Crystal & Symmetry & Case & Functional & Remark & Result \\
\hline
rhodium silicide & Pnma, #62 & $\mathrm{Ir_{Rh}}$, chemical potentials bounded by the elemental phases or spontaneous vacancy formation, competing compounds not considered & optB86b-vdW on r2SCAN geometries & not checked against measurements & solution energy of Ir under Rh-rich conditions, relative to bulk Ir 0.22 eV; solution energy of Ir under Si-rich conditions, relative to bulk Ir -1.35 eV \\
MoC & P-6m2 & Si on Mo's site, rich limits set by the pure elements or spontaneous vacancies, ignoring other compounds & PBEsol on r2SCAN geometries & not checked against measurements & solution energy of Si under Mo-rich conditions, relative to bulk Si 3.85 eV; solution energy of Si under C-rich conditions, relative to bulk Si 3.40 eV \\
divanadium nitride & P-31m, #162 & $\mathrm{Pt_{V}}$, chemical potentials bounded by the elemental phases or spontaneous vacancy formation, competing compounds not considered & DFT (r2SCAN) & not checked against measurements & solution energy of Pt under V-rich conditions, relative to bulk Pt 3.21 eV; solution energy of Pt under N-rich conditions, relative to bulk Pt 1.57 eV \\
TiTaN$_{2}$ & I4$_{1}$/amd, #141 & $\mathrm{Mn_{Ta}}$, ordered phase of the alloy & optB86b-vdW on r2SCAN geometries & not checked against measurements & heat of solution of manganese (references: bulk Mn and bulk Ta) 1.62 eV \\
TiSi2 & Cmcm & Ru on Ti's site, rich limits set by the pure elements or spontaneous vacancies, ignoring other compounds & RPBE on r2SCAN geometries & not checked against measurements & solution energy of Ru under Ti-rich conditions, relative to bulk Ru 1.61 eV; solution energy of Ru under Si-rich conditions, relative to bulk Ru 0.24 eV \\
vitreous CaMgSi$_{2}$O$_{6}$ & - & one Ar atom, site of lowest insertion energy in one supercell, nearest atom of the unperturbed glass 2.65 Å from its center, tightest contact Ar–Ca 2.78 Å & r2SCAN on r2SCAN+rVV10 geometries & not checked against measurements; a learned potential made the glass & gas insertion energy E$_{ins}$ (w.r.t. the free gas, negative for binding) 0.93 eV \\
niobium disilicide & P6$_{2}$22, #180 & $\mathrm{Pd_{Nb}}$, chemical potentials bounded by the elemental phases or spontaneous vacancy formation, competing compounds not considered & optB86b-vdW on r2SCAN geometries & not checked against measurements & solution energy of Pd under Nb-rich conditions, relative to bulk Pd 1.83 eV; solution energy of Pd under Si-rich conditions, relative to bulk Pd 0.24 eV \\
an extra Ge atom in amorphous Zr2Al2O7 & - & charge +3, Fermi level at mid-gap, mean over cells' lowest sites & DD-PBE0 on r2SCAN geometries & not checked against measurements; a learned potential made the glass & formation energy with μ_Ge set to the energy of an isolated Ge atom -2.19 eV \\
vitreous Nb$_{2}$O$_{5}$ & - & one Kr atom, site of lowest insertion energy in one supercell, nearest atom of the unperturbed glass 2.72 Å from its center, tightest contact Kr–O 2.92 Å & r2SCAN on r2SCAN+rVV10 geometries & not checked against measurements; a learned potential made the glass & gas insertion energy E$_{ins}$ (w.r.t. the free gas, negative for binding) 0.68 eV \\
iridium monosilicide & Pnma, #62 & $\mathrm{Fe_{Si}}$, chemical potentials bounded by the elemental phases or spontaneous vacancy formation, competing compounds not considered & DFT (r2SCAN) & not checked against measurements & solution energy of Fe under Ir-rich conditions, relative to bulk Fe 0.89 eV; solution energy of Fe under Si-rich conditions, relative to bulk Fe 2.36 eV \\
amorphous As$_{2}$Se$_{3}$ with one added Ni atom & - & defect charge +2, E$_{F}$ at mid-gap, mean over cells (lowest-energy site in each) & HSE06 on r2SCAN geometries & not checked against measurements; a learned potential made the glass; the guest binds to a flaw of the glass in some cells; this method may prefer other sites & formation energy with μ_Ni set to the energy of an isolated Ni atom -2.91 eV \\
vanadium aluminum carbide & P6$_{3}$/mmc, #194 & $\mathrm{Mo_{V}}$ & PBEsol on r2SCAN geometries & not checked against measurements & heat of solution of molybdenum (references: bulk Mo and bulk V) 0.63 eV \\